Calculated properties

## layered hexagonal AlN doped with 33.3 cat% Gd, held flat, εxx = εyy = -2% referred to the wurtzite phase's (0001) plane, one SQS realization, Al32Gd16N48
DFT (LDA) results
remark: not checked against measurements
energy difference from the wurtzite film, E − E_film(wurtzite): 464.0 meV per formula unit

## the reaction CH3CHO* → CH3CO* + H* on Ni-terminated δ-Ni2Si(100) (axes b < a < c)
RPBE//rev-vdW-DF2 results
remark: not checked against measurements
energy change of the surface reaction, each species adsorbed on its own: -0.09 eV

## Ir (Fm-3m, no. 225), free-standing (111) nanofilm (thickness 1.78 nm), slab of 8 atomic layers, ordered N adlayer (7.8 atoms/nm²) on the top surface, 300 K, transport along [10-1]
RPBE on rescaled r2SCAN geometries results
remark: not checked against measurements
G_ball/W (ΔEF = -0.2 eV): 33.9 G₀/nm
G_ball/W (ΔEF = -0.1 eV): 34.2 G₀/nm
G_ball/W (ΔEF = +0.1 eV): 33.2 G₀/nm
G_ball/W (ΔEF = +0.2 eV): 32.9 G₀/nm

## α-quartz SiO2 (P3221, no. 154), F–B complex (F_O–B_Si), charge -1, spin 1/2, about C1 symmetry, nucleus: Si with 3 O at 1.65 Å, with the most spin
PBEsol on HSE06 geometries results
remark: this charge is never the stable one; the isotropic part lacks core polarization
A_iso(²⁹Si): -1483 MHz
silicon-29 dipolar hyperfine coupling constant (A∥ − A_iso)/2: -50.5 MHz

## bare NiSi(010), in the setting Pnma, whose b is the shortest axis, surface Si atom (bonded to 4 Ni and Si, and to F of the adsorbate; 0.1 Å above the adsorbate-free surface's top heavy atom; one of 2 alike) beside reacted octafluorocyclobutane (split into C4F6 (with no bond to the surface) and 2 × F (on Si)), coverage 0.89 per nm²
r2SCAN+rVV10 results
remark: the thin slab distorts; the surface is metastable, as it has a lower form; other products may be lower
length of the shortest silicon–nickel bond: 2.26 Å
Si-Ni bond length (max): 2.44 Å
Si-Si bond distance: 2.48 Å
surface–adsorbate Si–F bond length: 1.61 Å

## NbC (Fm-3m, no. 225), vacancy-assisted Mo migration, substitutional on the Nb site, paired with V_Nb
DFT (r2SCAN) results
molybdenum Bader net charge in the minimum-energy state: 1.42 e
magnetic moment of the molybdenum atom in the minimum-energy configuration: 0.0 Bohr magnetons
relaxation volume Ω_rel of the lowest-energy state: -4.6 Å3
minimum Mo-C distance in the ground state: 2.15 Å

## the gas-phase dissociation AgO → Ag + O
B2GP-PLYP-D3(BJ)//ωB97X-D3(BJ) results
remark: not checked against measurements
bond cleavage energy at 0 K: 1.85 eV

## GaN, vacancy–P complex (v_N–P_N), charge 0, spin 1/2, about Cs symmetry, nucleus: P with 4 Ga at 2.21 to 2.26 Å, part of the defect, 3.57 Å from the atom with the most spin
hybrid DFT (HSE06) results
remark: the isotropic part lacks core polarization
weakest principal phosphorus-31 hyperfine coupling: -19.3 MHz
intermediate-magnitude principal value of the ³¹P hyperfine tensor: -19.8 MHz
strongest principal phosphorus-31 hyperfine coupling: -24.2 MHz

## bulk CoO crystal (Fm-3m), etch reaction CoO(s) + 2 Hacac(g) → Co(acac)2(g) + H2O(g)
r2SCAN+rVV10 results
remark: another spin state is close in energy
ΔE_rxn per atom removed (overall reaction): 0.18 eV

## gaseous ZnEt(NHMe), name: ethyl(methylamido)zinc
ωB97M-V without VV10//ωB97X-D3(BJ) results
dipole moment: 0.29 D

## a shorted capacitor of wurtzite AlN (0001) between O-ended RuO2(101) electrodes, 8 cation planes thick, rutile RuO2 strained to fit the film, single domain
HSE06 band edges on the r2SCAN+rVV10 line-up results
remark: this method missed its lab check; an electrode reconstructed; an interface reacted
Φn (P pointing away from the interface): 4.23 eV
n-type Schottky barrier with polarisation pointing towards the interface: 2.83 eV
depth of the valence-band maximum below the electrode Fermi level (P away from the interface): 1.41 eV
hole injection barrier at the electrode to which the polarization points: 2.80 eV

## D019 WIr3, r2SCAN lattice parameters and atomic positions
LAK + Boltzmann transport with a constant relaxation time results
remark: the same calculation in r2SCAN missed its lab check on Hall coefficients for a constant mean free path; a component's sign depends on the scattering that is assumed
ordinary Hall coefficient R0 at 295 K in a weak field parallel to a (negative for electron-like carriers): -0.050 ×10⁻¹⁰ m³/C
295 K low-field ordinary Hall coefficient (B along c, electrons negative, holes positive): 4.05 ×10⁻¹⁰ m³/C
directionally averaged low-field Hall coefficient R0 at T = 295 K: 1.32 ×10⁻¹⁰ m³/C